Simulation summary

HSE06 at r²SCAN's lattice gives Cu on Zn's site next to interstitial H in wurtzite ZnO (space group P63mc) (charge +1, Cs symmetry) a H-O bond distance at the defect site of 0.962 Å and a H···O distance from the defect H atom to the nearest acceptor it points toward of 2.46 Å. PBEsol at r²SCAN's lattice predicts that interstitial H in rutile TiO2 (space group P42/mnm) (charge +1, Cs symmetry) (remark: the perfect host has unstable modes in r2SCAN) has a H-O bond distance at the defect site of 0.995 Å and a H···O distance from the defect H atom to the nearest acceptor it points toward of 2.046 Å.